{"compound": "Te₂W", "system": "free-standing 2D crystal, bilayer, 0° twist, Te atop W", "method": "DFT-PBE", "remark": "doubtful", "valence band maximum below the vacuum level [eV]": 4.7}
{"compound": "BaO₆SrTiZr", "space_group": "Pm", "system": "superlattice period 1 + 1", "method": "MACE-MPA-0 (machine-learned potential)", "volume per atom [Å³ per atom]": 14}
{"compound": "GeSSeSn", "space_group": "Pm", "system": "superlattice period 2 + 2", "method": "DFT-PBE", "volume per atom [Å³ per atom]": 24}
{"compound": "BiLi₂S₄Sb", "space_group": "P4/mmm", "system": "superlattice period 1 + 1", "method": "DFT-r2SCAN", "volume per atom [Å³ per atom]": 21}
{"compound": "cubic GaSb", "method": "PET-OMAD-S (machine-learned potential)", "compression modulus [GPa]": 48, "experimental value": "bulk modulus 56 GPa (polycrystal, 298 K)"}
{"compound": "Cu2AlInO4", "space_group": "P3m1", "system": "2 + 2 superlattice", "method": "DFT-PBE", "formation energy per atom [eV per atom]": -1.2}
{"compound": "AgAuInSn", "space_group": "Pmm2", "system": "superlattice period 1 + 1", "method": "DFT-PBE", "remark": "doubtful: it includes the strain energy of another functional's geometry", "formation energy per atom [eV per atom]": -0.1}
{"compound": "CrN₂Ti", "space_group": "P4/nmm", "system": "superlattice period 4 + 4", "method": "DFT-PBEsol", "remark": "not the ground state", "total magnetic moment per atom [μB/atom]": 0.6}